Computed values

With LAK on r2SCAN geometries, we obtain for an In atom (bonded to 7 O at 2.07 to 2.47 Å) in amorphous In-Ga oxide (In:Ga = 2:1) (defect-free, quenched sample 8) (remark: such values missed their lab check, which had only other elements; a learned potential made the glass; the sign means little, as η is near 1) a ¹¹⁵In nuclear quadrupole coupling constant (C_Q) of -247 MHz.
Calculations on an In atom (bonded to 6 O; 2.95 Å from the defect) at interstitial H (charge +1; as a hydroxyl; nearest metals Ga at 2.4 Å, In at 2.5 Å, In at 2.8 Å, In at 2.9 Å and In at 3.0 Å) in amorphous In-Ga-Zn oxide (In:Ga:Zn = 3:2:1) with r2SCAN (remark: such values missed their lab check, which had only other elements; a learned potential made the glass) yield a ¹¹⁵In nuclear quadrupole coupling constant (C_Q) of -308 MHz and an asymmetry parameter η of the electric field gradient tensor of 0.38.